When the reaction N-H* + Hf(NMe2)4 → N-Hf(NMe2)3* + HNMe2 (Hf(NMe2)4 = tetrakis(dimethylamido)hafnium) at a full inhibitor layer of octylphosphonic acid (bound by OctPO3H2 + NH2* → PC8H18O3* + NH3; 4.3 per nm²), less one molecule per cell, on a-Si3N4 slab terminated by NH2 (4.3 nm⁻²) and NH (4.3 nm⁻²) (10 Pa gas pressure, 1.16 nm² cell) is calculated with transition-state theory on HSE06-D3(BJ)//r2SCAN+rVV10 (remark: not checked against measurements; from a constrained structure, not a true saddle; its edge-sharing tetrahedra may be unusually reactive; one patch of a glass that a learned potential made; the final products' energy is unknown; the reference layer relaxed to a lower form; the slab has a lower form; with estimated vibrations), the base-10 logarithm of the per-site net rate in s⁻¹ at 150 °C, assuming no competing reactions is -63.4, the base-10 logarithm of the per-site net rate in s⁻¹ at 250 °C, assuming no competing reactions is -52.5 and the base-10 logarithm of the per-site net rate in s⁻¹ at 350 °C, assuming no competing reactions is -45.2. We ran r2SCAN+rVV10 on the reaction O-H* + Ru(EtCp)2 → O-Ru(EtCp)* + EtCpH (Ru(EtCp)2 = bis(ethylcyclopentadienyl)ruthenium) at a full inhibitor layer of (tert-butyl)(dimethylamino)dimethylsilane (bound by SiMe2(tBu)(NMe2) + H* → SiC6H15* + C2H7N; 2.1 per nm²) on amorphous SiO2 with 4.1 OH per nm² (1.45 nm² cell) (remark: not checked against measurements; an unconfirmed saddle; one patch of a glass that a learned potential made; the slab has a lower form) and found that its transition-state energy referenced to the reactants at infinite separation is 1.53 eV and its surface reaction barrier starting from the adsorbed state is 2.34 eV. We ran transition-state theory on r2SCAN+rVV10 on the reaction N-H* + MoOCl4 → N-MoOCl3* + HCl on Si(100)-(2×1), with one NH2 and one H on each dimer, and every NH2 on the same side of the row (1.18 nm² cell, gas at 10 Pa) (remark: this method missed its lab check on sticking probabilities; the path was followed in a higher electronic state) and found that its log10 of the reaction probability per impingement at T = 250 °C is 0.0. When MoCl5 adsorbed on a full inhibitor layer of butylphosphonic acid (bound by BuPO3H2 → PC4H10O3* + ½ H2; 5.2 per nm²) on bare TaN(100), cubic phase, distorted (in-plane cell area 1.54 nm²) is calculated with transition-state theory on rev-vdW-DF2//r2SCAN+rVV10 (remark: not checked against measurements; each molecule is taken to wait as the bound ion; its electronic state is in doubt; the adsorbed precursor is ionized, so this holds only at about one per cell; the ideal slab's distortion is peculiar to this cell; with estimated vibrations), the Arrhenius activation energy Ea,des for desorption of the intact molecule, T = 400 °C is 1.44 eV, the common logarithm of k_des in s⁻¹ for the molecularly adsorbed species leaving intact at 250 °C is 2.9, the common logarithm of k_des in s⁻¹ for the molecularly adsorbed species leaving intact at 400 °C is 6.1 and the common logarithm of k_des in s⁻¹ for the molecularly adsorbed species leaving intact at 550 °C is 8.0. When the reaction C6H9* + H2 → BuCCH + H* at a full inhibitor layer of 1-hexyne (bound by BuCCH → C6H9* + ½ H2; 5.4 per nm²) on bare W(110) surface (10 Pa gas pressure, 1.48 nm² cell) is calculated with transition-state theory on optB88-vdW//r2SCAN+rVV10 (remark: r2SCAN+rVV10 missed its lab check on layers' densities and losses; a barrierless path may exist; a higher saddle may lie on the way; a lower path may exist; the saddle may be that of another motion), the Arrhenius activation energy for reaction from the adsorbed state (250 °C) is 0.46 eV, the log10 k_fwd (k_fwd in s⁻¹, adsorbed reactant) at 250 °C is 7.3, the log10(k_rev/s⁻¹) at 250 °C is -1.7 and the log10 of the reaction probability per impingement at T = 250 °C is -21.7. We ran transition-state theory on r2SCAN+rVV10 on the reaction Ru(PhEt)(Et-chd·H)* + H2 → RuH(PhEt)* + Et-chd·H2 on amorphous HfO2 with 6.7 OH per nm², carrying the product of O-H* + Ru(PhEt)(Et-chd) → O-Ru(PhEt)(Et-chd·H)* (1.19 nm² cell, gas at 10 Pa) (remark: not checked against measurements; a lower path may exist; one patch of a glass that a learned potential made; the precursor's own reaction is doubtful; the saddle may be that of another motion) and found that its Arrhenius activation energy for reaction from the adsorbed state (250 °C) is 1.07 eV, its log10 of the frequency factor for reaction of the adsorbed molecule in s⁻¹ at 250 °C is 11.9, its log10 k_fwd (k_fwd in s⁻¹, adsorbed reactant) at 250 °C is 1.6, its log10(k_rev/s⁻¹) at 250 °C is 12.3 and its log10 of the reaction probability per impingement at T = 250 °C is -11.3. When the reaction RuO4 → RuO3* + O* at a full inhibitor layer of 2,2,6,6-tetramethyl-3,5-heptanedione (enol) (bound by Hthd → C11H19O2* + ½ H2; 1.7 per nm²), less one molecule per cell, on bare TiN(100) surface (10 Pa gas pressure, 1.78 nm² cell) is calculated with transition-state theory on rev-vdW-DF2//r2SCAN+rVV10 (remark: not checked against measurements; from a constrained structure, not a true saddle; its electronic state is in doubt; other bonds change too; with estimated vibrations), the base-10 logarithm of the per-site net rate in s⁻¹ at 150 °C, assuming no competing reactions is 4.3, the base-10 logarithm of the per-site net rate in s⁻¹ at 250 °C, assuming no competing reactions is 4.3 and the base-10 logarithm of the per-site net rate in s⁻¹ at 350 °C, assuming no competing reactions is 4.2. We ran rev-vdW-DF2//r2SCAN+rVV10 on the reaction O-H* + MoO2Cl2 → O-MoOCl2(OH)* on GaN(0001), with OH on three in four of the top Ga atoms and H2O on the rest (1.05 nm² cell) (remark: r2SCAN+rVV10 missed its lab check on barriers; includes a rearrangement of the surface; other bonds change too; the polar slab has an unscreened field; the slab has a lower form) and found that its surface reaction barrier starting from the adsorbed state is 0.67 eV. We ran transition-state theory on r2SCAN+rVV10 on the reaction Ru(tmm)(CO)3 → C7H5O3Ru* + H* (by C-H scission; Ru(tmm)(CO)3 = tricarbonyl(trimethylenemethane)ruthenium) at a full inhibitor layer of trimethoxy(propyl)silane (bound by Si(nPr)(OMe)3 → SiC6H15O3* + ½ H2; 1.4 per nm²) on bare Co(0001) (1.47 nm² cell, gas at 10 Pa) (remark: not checked against measurements; from a constrained structure, not a true saddle; the inhibitors move aside, over an unknown barrier; the rate leaves out the wait in a deeper state, so may be far too fast; the top may be a constrained point on the way into the layer; with estimated vibrations) and found that its log10 k_fwd (k_fwd in s⁻¹, adsorbed reactant) at 250 °C is 9.5. We ran rev-vdW-DF2//r2SCAN+rVV10 on the reaction C12H28NSi* + H2 → SiMe2(nOct)(NMe2) + H* at a full inhibitor layer of (dimethylamino)dimethyl(octyl)silane (bound by SiMe2(nOct)(NMe2) → SiC12H28N* + ½ H2; 1.3 per nm²) on bare Cu(111) (1.48 nm² cell) (remark: r2SCAN+rVV10 missed its lab check on layers' densities and losses; crowded by its periodic images) and found that its transition-state energy referenced to the reactants at infinite separation is 0.60 eV and its maximum barrier from a local minimum on the reaction path is 0.85 eV. We ran transition-state theory on rev-vdW-DF2//r2SCAN+rVV10 on the reaction [C3H4F3S]* + HfCl4 → Cl* + [C3H4F3S]HfCl3 at a full inhibitor layer of CF3C2H4SH (bound by CF3C2H4SH → C3H4SF3* + ½ H2; 5.7 per nm²) on bare Ru(0001) surface (10 Pa gas pressure, 1.57 nm² cell) (remark: not checked against measurements; an inhibitor lifts off the surface, over an unknown barrier; from a constrained structure, not a true saddle; includes a rearrangement of the surface; the top may be a constrained point on the way into the layer; with estimated vibrations) and found that its Arrhenius activation energy for reaction from the adsorbed state (250 °C) is 2.55 eV, its log10 k_fwd (k_fwd in s⁻¹, adsorbed reactant) at 250 °C is -12.2 and its log10 of the reaction probability per impingement at T = 250 °C is -27.3. We ran transition-state theory on r2SCAN+rVV10 on the reaction Mo(cht)(CO)3 → Mo(cht)(CO)2* + CO (Mo(cht)(CO)3 = tricarbonyl(cycloheptatriene)molybdenum) on OH-covered wurtzite CoO(0001) (5.7 bridging OH/nm²) as a model for the native oxide on Co (10 Pa gas pressure, 1.40 nm² cell) (remark: this method missed its lab check on sticking probabilities; an approximate top, which may be no true saddle; includes a rearrangement of the surface; the adsorbed molecule has a nearly broken bond; the saddle may be that of another motion) and found that its base-10 logarithm of the per-site net rate in s⁻¹ at 150 °C, assuming no competing reactions is -7.9, its base-10 logarithm of the per-site net rate in s⁻¹ at 250 °C, assuming no competing reactions is -5.1, its base-10 logarithm of the per-site net rate in s⁻¹ at 350 °C, assuming no competing reactions is -4.2 and its base-10 logarithm of the per-site net rate in s⁻¹ at 450 °C, assuming no competing reactions is -3.5. We ran transition-state theory on r2SCAN+rVV10 on the reaction [C4H9S]* + Hf(NMe2)4 → NMe2* + [C4H9S]Hf(NMe2)3 (Hf(NMe2)4 = tetrakis(dimethylamido)hafnium) at a full inhibitor layer of butanethiol (bound by BuSH → C4H9S* + H*; 2.5 per nm²), less one molecule per cell, on bare TiC(100) surface (10 Pa gas pressure, 1.21 nm² cell) (remark: not checked against measurements; the separated products may be too high; with estimated vibrations) and found that its Arrhenius activation energy for desorption of the gaseous product at 250 °C is 1.81 eV, its base-10 logarithm of the Arrhenius A factor for release of the gaseous product from the surface, in s⁻¹, at 250 °C is 21.8 and its log10[k_des(product) (s⁻¹)] at 250 °C is 4.4. We ran HSE06-D3(BJ)//r2SCAN+rVV10 on the reaction Mo(PhEt)* + H2 → MoH(PhEt·H)* on AlN(0001), with NH2 on three in four of the top Al atoms and NH3 on the rest, carrying the product of Mo(PhEt)2 → Mo(PhEt)* + PhEt (1.00 nm² cell) (remark: not checked against measurements; a higher saddle may lie on the way; a lower path may exist; its electronic state is in doubt; the adsorbed and transition states count from slightly different forms of the surface; the polar slab has an unscreened field; the precursor's own reaction is doubtful; the reference surface relaxed to a lower form) and found that its surface reaction barrier starting from the adsorbed state is 0.76 eV. We ran transition-state theory on HSE06-D3(BJ)//r2SCAN+rVV10 on the reaction [C6H6N]* + Ru(EtCp)2 → EtCp* + [C6H6N]Ru(EtCp) (Ru(EtCp)2 = bis(ethylcyclopentadienyl)ruthenium) at a full inhibitor layer of aniline (bound by aniline + OH* → C6H6N* + H2O; 3.3 per nm²), less one molecule per cell, on (0001) facet of hexagonal La2O3 bearing 10.0 hydroxyl (OH) groups per square nanometer (10 Pa gas pressure, 1.20 nm² cell) (remark: not checked against measurements; from a constrained structure, not a true saddle; the constraint may raise the top; the slab has a lower form; the surface has many forms, and lower ones may exist; the true top may be higher; with estimated vibrations) and found that its log10 k_fwd (k_fwd in s⁻¹, adsorbed reactant) at 250 °C is -29.5. When the reaction [C4H9O3P]H* + MoCl5 → [C4H9O3P]MoCl4* + HCl at a full inhibitor layer of butylphosphonic acid (bound by BuPO3H2 + OH* → PC4H10O3* + H2O; 3.4 per nm²) on a-MoO3 surface (4.1 OH nm⁻²) representing the native oxide of molybdenum (10 Pa gas pressure, 1.46 nm² cell) is calculated with transition-state theory on optB88-vdW//r2SCAN+rVV10 (remark: not checked against measurements; a chelated product may be lower; from a constrained structure, not a true saddle; one patch of a glass that a learned potential made; the products lie above the transition state; the separated products may be too high; with estimated vibrations), the base-10 logarithm of the per-site net rate in s⁻¹ at 250 °C, assuming no competing reactions is 1.4, the base-10 logarithm of the per-site net rate in s⁻¹ at 400 °C, assuming no competing reactions is 1.4 and the base-10 logarithm of the per-site net rate in s⁻¹ at 550 °C, assuming no competing reactions is 1.4.